At the HSE06 level, the (110) surface plane of ordered Sr0.25Ca0.75F2 (Pm-3m) (top layer SrCaF4, then Ca2F4, from the bulk band edges) shows an electron affinity of -0.82 eV. According to r²SCAN, the (01-12) surface plane of Ca2Pd3In (R-3m) (top layer Ca, then 2 Pd) has a work function of 2.76 eV. According to r²SCAN with HSE06 band edges, a V_N center in Mg2GeSiN4 (Pmn21) (Wyckoff position 2a (0, 0.64, 0.65)) (remark: further charges may be stable) has a transition level above valence band (+2/+1) of 0.25 eV, a transition level below conduction band (+2/+1) of 3.72 eV, a transition level above valence band (+1/0) of 2.87 eV, a transition level below conduction band (+1/0) of 1.10 eV, a transition level above valence band (0/-1) of 3.40 eV and a transition level below conduction band (0/-1) of 0.57 eV. At the r²SCAN level, the (110) surface of Y3Au2 (P4/mbm) (ending in half a plane of Y over Y) shows a surface energy of 1.19 J/m². According to r²SCAN, Cu in dilute solid solution in L12 Mn3Ge (Pm-3m) (remark: it replaces Mn) has a heat of solution at saturation of 0.48 eV and a change of volume of -0.5 Å³ per solute atom. At the DD-RSH-CAM level, a V_Be center in Be2SnGeP4 (I-4) (Wyckoff site 2c, atomic coordinates 0, 0.5, 0.25) (remark: further charges may be stable) shows a transition level above valence band (+2/+1) of 0.43 eV, a transition level below conduction band (+2/+1) of 1.26 eV, a transition level above valence band (+1/-2) of 0.76 eV and a transition level below conduction band (+1/-2) of 0.93 eV. At the r²SCAN+rVV10 level, the (001) surface plane of In2SiF6 (Fmmm) (top layer In, then 2 F) shows a surface energy of 0.12 J/m². According to r²SCAN, migration of the Si interstitial in GaP (+2 charge state) has a migration barrier (in all three dimensions) of 0.99 eV.